First-principles data

monoclinic ordered Sb2Se0.5Te2.5 (No. 10) by r2SCAN+D3(BJ) → unit-cell edge length a 7.328 Å, cell length b 4.233 Å, c-axis length 10.54 Å, theoretical density 6.278 g/cm^3, mean NN distance 2.997 Å, angle between the a and c axes of the conventional cell 103.2 deg
monoclinic ordered Ge0.125Si0.875 (No. 12) by DFT-PBEsol → volume per atom 20 Å³ per atom
t-ZrO2, Nb substituting for Zr, 1 in every 8 substituted by DFT-r2SCAN → substitutional energy 3.3 eV
tetragonal B5 C1 La1 (No. 99), Si substituting for C, 1 in every 4 substituted by DFT (LDA) (remark: doubtful: it includes the strain energy of another functional's geometry) → substitutional energy 1.8 eV
monoclinic Al4 As4 Ga1 Sb1 (No. 8), Te substituting for As (site 4 of 4), 1 in every 12 substituted by PBE+D3(BJ) (remark: doubtful: it includes the strain energy of another functional's geometry) → substitutional energy 1.1 eV
PbSbAsO6 (P312) by DFT-PBE → Voigt–Reuss–Hill shear modulus 46.02 GPa, E_Hill 119.7 GPa, maximum phonon frequency at Γ (simulation cell) 639.6 cm-1, Voigt-Reuss-Hill Poisson ratio ν_VRH 0.300, polycrystalline longitudinal sound velocity 5.062 km s⁻¹, transverse sound velocity vt of the polycrystalline aggregate 2.705 km s⁻¹
Na4Mg2SeS3 (Fmm2) by DFT-PBEsol → transverse sound velocity vt of the polycrystalline aggregate 2.454 km s⁻¹, elastic Debye temperature θD 277.9 K
cubic In (No. 225), (001)-oriented surface, 7.0 Å thick film by DFT-PBEsol → work function φ 4.2 eV; vs expt.: In (I4/mmm): work function = 4.1 eV